Q: What does GGA-PBEsol give for CaPbTe2 (R-3m, No. 166)?
A: The heat of formation is -0.99 eV/atom.

Q: What does GGA-PBE give for Al4Ni3Pt (P4/mmm, No. 123)?
A: The heat of formation is -0.72 eV/atom.

Task: estimate the GGA-PBEsol result for I3P3Pt4Tl2 (P3m1, No. 156).
Answer: heat of formation -0.27 eV/atom

Experiment gives VO2 (P42/mnm) a formation enthalpy of -713 kJ/mol (tetragonal).
Q: What does GGA-PBEsol give for rutile vanadium dioxide (remark: doubtful)?
A: The heat of formation is -2.45 eV/atom.

Q: What does DFT-LDA give for a sheet of CuSnO2 (P4mm) (1 layer)?
A: The heat of formation is -0.87 eV/atom.

Q: What does GGA-PBE give for CrIP (R3m, No. 160) (remark: doubtful: it includes the strain energy of another functional's geometry)?
A: The heat of formation is 0.09 eV/atom.

In experiments on NiSi (Pnma), the formation enthalpy is -20.6 kcal/mol (298 K).
Task: estimate the GGA-PBE result for MnP-type NiSi (Pnma) (remark: doubtful: it includes the strain energy of another functional's geometry).
Answer: heat of formation -0.47 eV/atom

Task: estimate the optB88-vdW result for NTe2TiZr (R3m, No. 160) (remark: doubtful: it includes the strain energy of another functional's geometry).
Answer: heat of formation -1.13 eV/atom

Q: What does PBE+D3(BJ) give for a sheet of NbWS4 (Cm) (1 layer)?
A: The heat of formation is -0.95 eV/atom.

Task: estimate the r²SCAN result for Cd3F2Cl4 (I4/mmm).
Answer: heat of formation -1.59 eV/atom

Task: estimate the optB88-vdW result for NiPt3Ge2Si2 (Pm).
Answer: heat of formation -0.45 eV/atom

Task: estimate the PET-OMat-S (machine-learned potential) result for Al2NbRu3 (Cmmm, No. 65).
Answer: heat of formation -0.61 eV/atom

Task: estimate the PET-MAD-S 1.6 (machine-learned potential) result for CsKH2F4 (I422).
Answer: heat of formation -2.40 eV/atom

Q: What does GGA-PBEsol give for Sn3O4 (P42/mbc)?
A: The heat of formation is -1.49 eV/atom.

Q: What does GGA-PBE give for N2NbTi (P3m1, No. 156)?
A: The heat of formation is -1.06 eV/atom.

Task: estimate the GGA-PBEsol result for Sc2TaNbO8 (I-4) (remark: doubtful: it includes the strain energy of another functional's geometry).
Answer: heat of formation -3.20 eV/atom

Task: estimate the r²SCAN result for Al2Cl3F3 (Fmmm, No. 69).
Answer: heat of formation -2.60 eV/atom

Q: What does DFT-LDA give for a 2D sheet of zirconium nitride bromide (Pmmn, No. 59) (1 layer)?
A: The heat of formation is -2.15 eV/atom.

Task: estimate the PET-OMat-S (machine-learned potential) result for CuNi2Ru2 (C2/m, No. 12).
Answer: heat of formation 0.14 eV/atom

Q: What does GGA-PBE give for fct CoPt (remark: doubtful: it includes the strain energy of another functional's geometry)?
A: The heat of formation is -0.06 eV/atom.

Task: estimate the GGA-PBE result for CoSiV (F-43m, No. 216).
Answer: heat of formation -0.56 eV/atom

Task: estimate the r²SCAN result for MoO3SW (Amm2, No. 38).
Answer: heat of formation -1.52 eV/atom

Task: estimate the PET-OMAD-S+D3(BJ) (machine-learned potential) result for GeSSe3Sn (Cm, No. 8).
Answer: heat of formation -0.32 eV/atom

Task: estimate the r2SCAN+rVV10 result for GeMgSbY2 (Pmc2_1, No. 26) (remark: doubtful: it includes the strain energy of another functional's geometry).
Answer: heat of formation -0.88 eV/atom